[HSE06 ΔSCF on r²SCAN+rVV10 geometries] uncovered (111) face of In2O3 in its bixbyite form, surface In atom (bonded to 4 O, and to Cl of the adsorbate; 0.8 Å below the adsorbate-free surface's top heavy atom) beside reacted TiCl4 (split into Cl3Ti (on In and O) and Cl (on In)), adsorption density 0.56 nm⁻² (remark: its lab check passed, but had no case like this; other products may be lower): indium 3d5/2 core-electron binding energy shift (ΔCEBE) from the same level in the substrate = 0.24 eV
[HSE06 ΔSCF on r²SCAN+rVV10 geometries] low-cristobalite SiO2(101) covered with OCH3 at an areal density of 4.9 nm⁻², In atom (in C2H6In; bonded to 2 C, and to O of the surface) of reacted InMe3 (split into C2H6In (on O) and C2H6 (with CH3 from the slab, with no bond to the surface)), adsorption density 0.61 nm⁻² (remark: not checked against measurements; other products may be lower): core-level shift (CLS) of In 3d5/2 relative to indium coordinated by 3 C in a free trimethylindium molecule = -0.90 eV